| crystal | case | method | result |
|---|---|---|---|
| hydroxylated α-cristobalite SiO$_{2}$(101) (single silanols, 4.9 OH/nm²) | F atom (bonded to Al) of intact adsorbed AlF3, coverage 0.61 per nm² | r2SCAN+rVV10 | bond length F-Al 1.64 Å; height above the adsorbate-free surface's top heavy atom 2.7 Å |
| clean (110) surface of RuAl | F atom (bonded to Al and Ru of the surface) of adsorbed atomic F, coverage 1.00 per nm² | r2SCAN+rVV10 | bond length F-Al (to the surface) 1.76 Å; bond length F-Ru (to the surface) 2.41 Å; height above the adsorbate-free surface's top heavy atom 1.5 Å |